{"formula": "amorphous 2:1:2 indium-gallium-zinc oxide", "case": "O atom (bonded to 2 Ga and 2 Zn; to 1 Ga and 2 Zn without the defect; 3.93 Å from the defect) at interstitial H (charge +1; as a hydroxyl; nearest metals Ga at 2.3 Å, Ga at 2.3 Å, Zn at 2.7 Å, In at 2.8 Å and Zn at 3.0 Å)", "xc": "LAK on r2SCAN geometries", "remark": "such values missed their lab check; a learned potential made the glass", "nuclear quadrupole coupling constant C_Q of ¹⁷O [MHz]": 3.43}
{"formula": "amorphous InGaZnO4 of low density (4.75 g/cm³)", "case": "O atom (bonded to 2 In, 1 Ga and 1 Zn; to 1 In, 1 Ga and 1 Zn without the defect; 2.98 Å from the defect) at an O vacancy (charge +2; the missing O was bonded to 1 In and 1 Ga; nearest metals In at 2.4 Å, Ga at 2.5 Å, In at 3.0 Å, Ga at 3.3 Å and Zn at 3.3 Å)", "xc": "LAK on r2SCAN geometries", "remark": "such values missed their lab check; a learned potential made the glass; includes a lasting rearrangement of the glass", "nuclear quadrupole coupling constant C_Q of ¹⁷O [MHz]": -2.15}
{"formula": "non-crystalline Ga2O3", "case": "O atom (bonded to 4 Ga; 2.97 Å from the defect) at an O vacancy (charge +2; the missing O was bonded to 3 Ga; nearest metals Ga at 2.3 Å, Ga at 2.4 Å, Ga at 2.7 Å, Ga at 3.0 Å and Ga at 3.3 Å)", "xc": "r²SCAN", "remark": "such values missed their lab check; a learned potential made the glass; the sign means little, as η is near 1", "nuclear quadrupole coupling constant C_Q of ¹⁷O [MHz]": 3.80, "asymmetry parameter η of the electric field gradient tensor": 0.90}
{"formula": "amorphous 1:2:1 indium-gallium-zinc oxide", "case": "O atom (bonded to 2 In and 2 Zn; 3.46 Å from the defect) at interstitial H (charge -1; as H on metal; nearest metals Zn at 1.5 Å, Ga at 2.1 Å, In at 3.3 Å, Zn at 3.4 Å and Ga at 3.5 Å)", "xc": "r²SCAN", "remark": "such values missed their lab check; a learned potential made the glass; usually not the lowest form at this charge; includes a lasting rearrangement of the glass; the sign means little, as η is near 1", "nuclear quadrupole coupling constant C_Q of ¹⁷O [MHz]": 2.59, "asymmetry parameter η of the electric field gradient tensor": 0.95}
{"formula": "amorphous 1:3:2 indium-gallium-zinc oxide", "case": "O atom (bonded to 1 In and 2 Ga at 1.86 to 2.13 Å), pristine, quenched model 3", "xc": "HSE06 on r2SCAN geometries", "remark": "such values missed their lab check; a learned potential made the glass", "nuclear quadrupole coupling constant C_Q of ¹⁷O [MHz]": 3.77}
{"formula": "amorphous 4:2:3 indium-gallium-zinc oxide", "case": "O atom (bonded to 2 In, 1 Ga and 1 Zn at 1.83 to 2.35 Å), pristine, quenched model 3", "xc": "r²SCAN", "remark": "such values missed their lab check; a learned potential made the glass", "nuclear quadrupole coupling constant C_Q of ¹⁷O [MHz]": -2.33, "asymmetry parameter η of the electric field gradient tensor": 0.28}
{"formula": "amorphous In2O3", "case": "O atom (bonded to 4 In at 2.15 to 2.28 Å), defect-free, quenched sample 4", "xc": "r2SCAN with semicore states", "remark": "such values missed their lab check; a learned potential made the glass", "nuclear quadrupole coupling constant C_Q of ¹⁷O [MHz]": 1.98}
{"formula": "amorphous 2:1:1 indium-gallium-zinc oxide", "case": "O atom (bonded to 2 In, 1 Ga and 1 Zn at 1.88 to 2.40 Å), pristine, quenched model 1", "xc": "LAK on r2SCAN geometries", "remark": "such values missed their lab check; a learned potential made the glass", "nuclear quadrupole coupling constant C_Q of ¹⁷O [MHz]": 3.27}
{"formula": "amorphous oxide of In and Zn in the atomic ratio 5:1", "case": "O atom (bonded to 3 In and 1 Zn at 2.01 to 2.34 Å), pristine, quenched model 2", "xc": "r2SCAN with semicore states", "remark": "such values missed their lab check; a learned potential made the glass", "nuclear quadrupole coupling constant C_Q of ¹⁷O [MHz]": 1.97}
{"formula": "amorphous 1:1:2 indium-gallium-zinc oxide", "case": "O atom (bonded to 2 In and 2 Zn; 3.24 Å from the defect) at an O vacancy (charge +2; the missing O was bonded to 2 In and 2 Zn; nearest metals In at 2.0 Å, Zn at 2.4 Å, In at 2.5 Å, Zn at 3.2 Å and Zn at 3.3 Å)", "xc": "LAK on r2SCAN geometries", "remark": "such values missed their lab check; a learned potential made the glass; includes a lasting rearrangement of the glass; the sign means little, as η is near 1", "nuclear quadrupole coupling constant C_Q of ¹⁷O [MHz]": -1.55}
{"formula": "amorphous In-Ga-Zn oxide (In:Ga:Zn = 1:1:4)", "case": "O atom (bonded to 2 In and 2 Zn; 2.70 Å from the defect) at interstitial H (charge -1; as H on metal; nearest metals Zn at 1.7 Å, In at 1.8 Å, Zn at 2.6 Å, Ga at 3.2 Å and Zn at 3.2 Å)", "xc": "HSE06 on r2SCAN geometries", "remark": "such values missed their lab check; a learned potential made the glass; usually not the lowest form at this charge", "nuclear quadrupole coupling constant C_Q of ¹⁷O [MHz]": -2.97}
{"formula": "amorphous 4:1:1 indium-gallium-zinc oxide", "case": "O atom (bonded to 2 In and 1 Ga at 1.84 to 2.17 Å), pristine, quenched model 2", "xc": "LAK on r2SCAN geometries", "remark": "such values missed their lab check; a learned potential made the glass", "nuclear quadrupole coupling constant C_Q of ¹⁷O [MHz]": -3.64}
{"formula": "amorphous 3:1:2 indium-gallium-zinc oxide", "case": "O atom (bonded to 3 In; 3.54 Å from the defect) at an O vacancy (charge +2; the missing O was bonded to 1 In, 1 Ga and 2 Zn; nearest metals Zn at 2.0 Å, Zn at 2.3 Å, In at 2.6 Å, Ga at 2.6 Å and In at 3.3 Å)", "xc": "LAK on r2SCAN geometries", "remark": "such values missed their lab check; a learned potential made the glass", "nuclear quadrupole coupling constant C_Q of ¹⁷O [MHz]": 3.95}
{"formula": "amorphous 10:1:1 indium-gallium-zinc oxide", "case": "O atom (bonded to 3 In; 3.19 Å from the defect) at an O vacancy holding one H (charge -1; as H on metal; the missing O was bonded to 3 In and 1 Zn; nearest metals In at 1.7 Å, In at 2.0 Å, In at 2.3 Å, In at 3.5 Å and In at 3.9 Å)", "xc": "LAK on r2SCAN geometries", "remark": "such values missed their lab check; a learned potential made the glass; it may ionize in a larger cell; metals trap two of the electrons, and in HSE06 such forms are almost never as stable as charge +1", "nuclear quadrupole coupling constant C_Q of ¹⁷O [MHz]": -3.12}
{"formula": "amorphous oxide of In and Ga in the atomic ratio 1:5", "case": "O atom (bonded to 1 In and 2 Ga; 2.83 Å from the defect) at an O vacancy holding one H (charge +1; as H on metal; the missing O was bonded to 3 Ga; nearest metals Ga at 1.8 Å, Ga at 1.8 Å, Ga at 2.2 Å, Ga at 3.5 Å and Ga at 3.9 Å)", "xc": "HSE06 on r2SCAN geometries", "remark": "such values missed their lab check; a learned potential made the glass", "nuclear quadrupole coupling constant C_Q of ¹⁷O [MHz]": 5.17}
{"formula": "amorphous In-Ga-Zn oxide (In:Ga:Zn = 5:1:6)", "case": "O atom (bonded to 2 In and 1 Zn; to 2 In and 2 Zn without the defect; 2.21 Å from the defect) at an O vacancy holding two H (charge +2; as one H on metal and a hydroxyl; the missing O was bonded to 1 In, 1 Ga and 1 Zn; nearest metals Zn at 1.7 Å, Ga at 2.0 Å, In at 2.8 Å, Zn at 3.3 Å and Zn at 3.3 Å)", "xc": "HSE06 on r2SCAN geometries", "remark": "such values missed their lab check; a learned potential made the glass", "nuclear quadrupole coupling constant C_Q of ¹⁷O [MHz]": 5.13}
{"formula": "amorphous oxide of In and Zn in the atomic ratio 1:3", "case": "O atom (bonded to 1 In and 3 Zn at 1.96 to 2.32 Å), pristine, quenched model 3", "xc": "LAK on r2SCAN geometries", "remark": "such values missed their lab check; a learned potential made the glass", "nuclear quadrupole coupling constant C_Q of ¹⁷O [MHz]": -2.37}